Computed values

formula; case; functional; remark; result
bare Ta(110) surface; "C atom (in C6H18HfN3; bonded to 3 H and N; C-N 1.44 Å) of the adsorbed product of the step Hf(NMe2)4 → Hf(NMe2)3* + NMe2*, at a coverage of 0.81/nm²"; r²SCAN ΔSCF on r²SCAN+rVV10 geometries; "not checked against measurements; the product may have lower forms; the hole is probably overscreened in this small cell; a charge-transfer final state, so the main line may lie higher"; "core-level C 1s binding-energy shift (relative to C bonded to 3 H and N in gaseous Hf(NMe2)4, a mean over 8 such atoms, after adding the adsorbate-free surface's work function) -0.24 eV; final-state (screening) part of the C 1s shift (relative to C bonded to 3 H and N in gaseous Hf(NMe2)4, a mean over 8 such atoms, after adding the adsorbate-free surface's work function) -1.69 eV"
clean β-Ga2O3(010) surface; C atom (bonded to H, 2 C and Hf) of intact adsorbed HfCp(NMe2)3, at a coverage of 0.73/nm²; r²SCAN ΔSCF on r²SCAN+rVV10 geometries; "not checked against measurements; the surface is metastable, as it has a lower form; partly dissociated, with a bond stretched by over 18%; a bond of the surface opens"; "core-level C 1s binding-energy shift (relative to C bonded to H, 2 C and Hf in gaseous HfCp(NMe2)3) -0.59 eV; initial-state part of the C 1s shift (relative to C bonded to H, 2 C and Hf in gaseous HfCp(NMe2)3) 0.29 eV; final-state (screening) part of the C 1s shift (relative to C bonded to H, 2 C and Hf in gaseous HfCp(NMe2)3) -0.88 eV"